Computed values

| Formula | Symmetry | Functional | Result |
|---|---|---|---|
| Sc2Co3Ir | R-3m, rhombohedral | r²SCAN | site moments (Sc) -0.30 μB; site moments (Co) 1.74 μB; site moments (Ir) 0.23 μB |
| Cs4Y3NpSe8 | R-3m, rhombohedral | r2SCAN+rVV10 | site moments (Np) 3.73 μB |
| Tl2MnCr2Te6 | C2/m, monoclinic | r2SCAN+rVV10 | site moments (Mn) 3.90 μB; site moments (Cr) 3.17 μB |
| Ti6Fe5Ge | Immm, orthorhombic | r²SCAN | site moments (Ge) 0.06 μB |
| CoFeAlO4 | P41 | r2SCAN+U | site moments (Co) 2.63 μB; site moments (Fe) 4.00 μB |
| RbSrTiCl6 | Cc, monoclinic | r2SCAN+U+rVV10 | site moments (Ti) 0.83 μB |
| ScHf4Co5 | P4/mmm, tetragonal | r²SCAN | site moments (Sc) -0.27 μB |
| BaAgBe2Cl8 | R-3, rhombohedral | r²SCAN | site moments (Ag) 0.35 μB |
| Eu2IBr3 | P63mc | r2SCAN+rVV10 | site moments (I) -0.03 μB |
| TlMgUCl6 | P-31c, trigonal | r2SCAN+U | site moments (U) 2.72 μB |
| CoPt2 | Immm | r²SCAN | site moments (Co) 2.21 μB; site moments (Pt) 0.36 μB |
| CsSrUCl6 | P-31c, trigonal | r2SCAN+U | site moments (U) 2.72 μB |